Formula & Symmetry & Case & Functional & Remark & Result \\
\hline
tetragonal Cu4O3 & I41/amd & - & DFT-LDA & - & magnetic moment 0.07 μ_B/atom \\
monoclinic LaScAl2O6 & P21/c & on the lattice of LuScAl2O6 & GGA-PBE & doubtful & theoretical VBM–CBM gap 3.55 eV \\
orthorhombic HfZr2NbO8 & Pmm2 & - & GGA-PBE & - & cell volume per atom 11.3 Å³ per atom \\
orthorhombic BaSrZr2O6 & Amm2 & - & HSE06@PBE & - & theoretical Eg (direct) 5.419 eV \\